| compound | symmetry | case | theory | shear modulus [GPa] | Young's modulus [GPa] |
|---|---|---|---|---|---|
| V2GaN | P63/mmc, #194 | spin polarization neglected | r2SCAN | 107 | 269 |
| antiperovskite Sr3SbN | Pm-3m | - | r2SCAN | 41.6 | 98 |
| Ta4CoRu2Os | I4/mmm, #139 | - | r2SCAN | 79 | 216 |
| calcium plumbate | Pbam, #55 | - | r²SCAN+rVV10 | 61 | 156 |
| GdCo4B4 | P42/n, #86 | - | r2SCAN | 123 | 312 |
| Rh3O5F | Pmn21, #31 | - | PBE | 72 | 193 |
| Sc3SiN | Pm-3m, #221 | - | r2SCAN | 92 | 221 |
| CsCl-type SmZn | - | - | PBE | 28.5 | 73 |
| U2Sc | P6/mmm, #191 | - | r2SCAN | 50.9 | 121 |
| RbGdPt6Be2 | P6/mmm, #191 | - | r2SCAN | 29 | 74 |
| Tl3TaS4 | I-43m, #217 | - | r2SCAN | 6 | 17 |
| Li5Mo3O8 | R3m, #160 | - | r2SCAN | 92 | 227 |
| TiVCu2Sn2 | P63/mmc | - | r2SCAN | 60 | 154 |
| L12 ScPd3 | Pm-3m | - | r2SCAN | 58 | 155 |
| Th2ReOs3 | Cmcm, #63 | - | r2SCAN | 50.4 | 140 |
| lithium magnesium orthosilicate | Pc, #7 | - | r2SCAN | 51.7 | 131 |
| PtSbI | P42/mmc | - | r²SCAN+rVV10 | 18 | 47 |
| Nb4MoOs3 | Im-3m, #229 | - | PBE | 88 | 238 |
| GdCoB2 | Pnma | - | r2SCAN | 104 | 253 |
| Rb2Au7 | P-3m1, #164 | - | r2SCAN | 20 | 55 |
| UOs2P2 | I4/mmm, #139 | - | r2SCAN | 103.9 | 265 |
| NdTmS3 | P21/m, #11 | - | r²SCAN+rVV10 | 43 | 112 |
| RbNaS | P4/nmm, #129 | - | r²SCAN+rVV10 | 13.1 | 34 |
| LaNiBi | F-43m, #216 | - | r2SCAN | 40 | 103 |